Calculated properties

Within GGA-PBEsol, TaNb2VN4 in Pmm2 (+2% biaxial strain in the (001) plane) is found to have an energy relative to the unstrained cell of 18.53 meV/atom and a mean in-plane stress, positive in tension of 14.52 GPa.
Within SG4, AgAuGa₂Se₄ in I4̄ (under uniaxial strain of +0.75% in the [100] direction) is found to have an energy relative to the unstrained cell of 0.133 meV/atom and a uniaxial stress, positive in tension of 0.255 GPa.
Within PET-OMat-S (machine-learned potential), Sc₃Cd₂In in P4/mmm (biaxially strained by -1.2% in the (100) plane) is found to have an energy relative to the unstrained cell of 1.059 meV/atom and a mean in-plane stress, positive in tension of -0.623 GPa.
Within r2SCAN-L, InGa₅AsSb₅ in P3m1 (under uniaxial strain of +2.4% in the [0001] direction) is found to have an energy relative to the unstrained cell of 2.827 meV/atom and a uniaxial stress, positive in tension of 2.173 GPa.
Within PET-OMat-S (machine-learned potential), NpSn3 in Pm-3m (+4.5% biaxial strain in the (001) plane) is found to have an energy relative to the unstrained cell of 14.95 meV/atom and a mean in-plane stress, positive in tension of 2.620 GPa.
Within PET-MAD-S 1.6 (machine-learned potential), Au2InBi in P4/mmm (-1.5% uniaxial strain along [100]) is found to have an energy relative to the unstrained cell of 0.405 meV/atom and a uniaxial stress, positive in tension of -0.276 GPa.
Within SevenNet-0+D3(BJ) (machine-learned potential), LaLu2TaO7 in Cmcm (-0.75% biaxial strain in the (001) plane) is found to have an energy relative to the unstrained cell of 1.366 meV/atom and a mean in-plane stress, positive in tension of -2.216 GPa.
niobium arsenide in I4₁md (sheared by +2.25% between the [001] and [110] axes) was studied in r²SCAN, where its energy relative to the unstrained cell equals 2.248 meV/atom and its shear stress equals 1.819 GPa.
Au₆CuAl₂ in C2/m (biaxially strained by +2.4% in the (001) plane) was studied in EAM (force field), where its energy relative to the unstrained cell equals 5.310 meV/atom and its mean in-plane stress, positive in tension equals 2.256 GPa.
hcp copper (biaxially strained by +1.5% in the (0001) plane) was studied in ADP (force field), where its energy relative to the unstrained cell equals 4.139 meV/atom and its mean in-plane stress, positive in tension equals 3.662 GPa.
Within r²SCAN, Ga5Al3P8 in Amm2 (-3% uniaxial strain along [001]) is found to have an energy relative to the unstrained cell of 5.760 meV/atom and a uniaxial stress, positive in tension of -2.880 GPa.
Within SevenNet-l3i5 (machine-learned potential), IrGe4 in P3121 (+1% uniaxial strain along [11-20]) is found to have an energy relative to the unstrained cell of 0.330 meV/atom and a uniaxial stress, positive in tension of 0.564 GPa.